According to HSE06 on r2SCAN geometries, an O atom (bonded to 1 In, 1 Ga and 1 Zn; 2.93 Å from the defect) at an O vacancy holding one H (charge +1; as H on metal; the missing O was bonded to 3 Ga and 1 Zn; nearest metals Ga at 2.1 Å, Zn at 2.2 Å, Ga at 2.4 Å, Ga at 2.5 Å and Ga at 3.1 Å) in amorphous InGaZnO4 of low density (5.53 g/cm³) (remark: such values missed their lab check; a learned potential made the glass; the structure isn't a minimum in HSE06) has a ¹⁷O NMR quadrupolar coupling parameter C_Q of 5.87 MHz. According to r²SCAN, an O atom (bonded to 1 Ga and 2 Zn; to 1 In, 1 Ga and 1 Zn without the defect; 3.96 Å from the defect) at an O vacancy (charge +2; the missing O was bonded to 1 In, 1 Ga and 2 Zn; nearest metals Ga at 1.9 Å, In at 2.4 Å, Zn at 2.4 Å, Zn at 2.9 Å and Zn at 3.0 Å) in amorphous In-Ga-Zn oxide (In:Ga:Zn = 3:1:2) (remark: such values missed their lab check; a learned potential made the glass; includes a lasting rearrangement of the glass) has a ¹⁷O NMR quadrupolar coupling parameter C_Q of 3.39 MHz and an electric-field-gradient (EFG) asymmetry η of 0.61.